Simulation summary

Task: estimate the r2SCAN meta-GGA result for ZnAuTa4C2 (P-6m2, no. 187).
Answer: absorptive part of the interband relative permittivity at 3 eV 15 and absorptive part of the interband relative permittivity at 5 eV 7.9

Task: estimate the r²SCAN+rVV10 result for K3Gd(C2O4)3·3H2O (P-1).
Answer: rate of change of the band gap with pressure -27.6 meV/GPa, calculated bandgap volume deformation potential αV 0.84 eV, calculated logarithmic volume derivative of the minimum direct bandgap 0.85 eV, d(log moment)/d(log volume) 0.00 and B 30.6 GPa